Calculated properties

| Crystal | Space group | Case | Functional | Remark | Surface energy [J/m^2] |
|---|---|---|---|---|---|
| cubic RuSeTe(001) surface | #198 | film thickness 12.3 Å | rVV10 | doubtful: it includes the strain energy of another functional's geometry | 1.1 |
| Ga3NPSb | Imm2 | (100) surface, 7.3 Å film | HSE03 | doubtful: it includes the strain energy of another functional's geometry | 0.4 |
| monoclinic BaSnCuSe$_3$(010) surface | #11 | film thickness 8.3 Å | r2SCAN | doubtful: the cells may differ in a second way, such as a distortion that only some of them made, so their differences needn't come from the stated change | 0.3 |
| tetragonal CeCu2Si2 (cerium copper silicide) | I4/mmm, no. 139 | (100) facet, 6.0 Å thick film | MS-PBEl | doubtful: it includes the strain energy of another functional's geometry | 1.7 |
| trigonal Ni$_2$CuAl$_2$(11-20) surface | #156 | film thickness 5.9 Å | vdW-DF2 | doubtful: it includes the strain energy of another functional's geometry | 1.3 |
| trigonal Hf$_4$CN$_3$(10-10) surface | #164 | film thickness 10.9 Å | r2SCAN+D3(BJ)-ATM | - | 2.7 |
| cubic CaYAgAl(110) surface | #216 | film thickness 12.8 Å | PBEsol | - | 1.0 |
| MgGa2 | I4/mmm | (110) surface, 8.6 Å film | r2SCAN+SOC | - | 0.6 |